At the TASK on r2SCAN geometries level, bulk InAs (F-43m) in which 3.12% of the indium sites are occupied by manganese (impurity density 5.6×10²⁰ cm⁻³) (periodic dopant array, charge state q = 0, cell fixed to the undoped r2SCAN+rVV10 lattice, no SOC) (remark: not checked against measurements) shows a share of the conduction band edge on Mn of 0.6 % and a spin splitting of the conduction band edge (minority minus majority) of 0.046 eV.